First-principles data

When CsTlPo₄ (P4/mmm) is calculated with r2SCAN+rVV10, for the best-conducting or the mean polarisation, the energy of the lowest plasmon for the best-conducting or the mean polarisation is 5.22 eV. We ran r2SCAN, for the best-conducting or the mean polarisation on silver monoxide (P4₂/mmc) and found that its energy of the lowest plasmon for the best-conducting or the mean polarisation is 1.63 eV. We ran r2SCAN, for the best-conducting or the mean polarisation on yttrium sulfide (Y₅S₇) (C2/m) and found that its energy of the lowest plasmon for the best-conducting or the mean polarisation is 1.23 eV. When Sr2Pd (Pnma) is calculated with r2SCAN, for the best-conducting or the mean polarisation, the energy of the lowest plasmon for the best-conducting or the mean polarisation is 6.33 eV. When sodium tungsten oxide (NaW₂O₆) (Fm-3m) is calculated with r2SCAN, for the best-conducting or the mean polarisation, the energy of the lowest plasmon for the best-conducting or the mean polarisation is 2.04 eV. When nickel gallium aluminum germanide (Ni₂GaAl₂Ge) (P-4m2) is calculated with r2SCAN, for the best-conducting or the mean polarisation, the energy of the lowest plasmon for the best-conducting or the mean polarisation is 16.88 eV. When calcium tungsten boride (CaW₂B₆) (Immm) is calculated with r2SCAN, for the best-conducting or the mean polarisation, the energy of the lowest plasmon for the best-conducting or the mean polarisation is 20.96 eV. We ran PBEsol, for the best-conducting or the mean polarisation on the Sr-Cd-In compound SrCd₂In (P4/mmm) (wavelength: 532, thickness: 10) and found that its energy of the lowest plasmon for the best-conducting or the mean polarisation is 8.50 eV.